Calculations on Ti2GeSi3 in Pmm2, No. 25 with r²SCAN+SOC yield a volume of 14.5 Å^3/atom.
With LDA, we obtain for TiAl3-type Pd3In in I4/mmm, No. 139 (+1% (110) biaxial strain) a volume of 15.4 Å^3/atom.
Calculations on Cd4S3Te in Cm with vdW-DF-cx yield a volume of 27.4 Å^3/atom.
Calculations on SrZnOTe in P63mc with PET-OMAD-S (machine-learned potential) yield a volume of 22.7 Å^3/atom.